Simulation summary

1. Ba4Li3AgP4 (Imm2): DFT-r2SCAN calculated smallest direct gap 1.237 eV
2. LaAgMgGa4 (P4/mmm): DFT-r2SCAN (remark: without LO-TO splitting) highest zone-center phonon 229 cm⁻¹
3. B2 MnPd (Pm-3m), -2% biaxial strain in the (110) plane: PBEsol+SOC (remark: not the ground state) density of states within about 0.2 eV of the Fermi level 0.557 states/eV per atom, largest spin moment on one atom 3.899 μB, largest orbital moment on one atom, in size 0.027 μB; vs measured: unstrained MnPd (P4/mmm): ordered moment 4.4 μB (for Mn, neutron diffraction)
4. ordered Hg0.5Mg0.5Se (No. 26), +2.4% biaxial strain in the (001) plane: DFT-r2SCAN energy relative to the unstrained cell 7.993 meV/atom, mean in-plane stress, positive in tension 1.877 GPa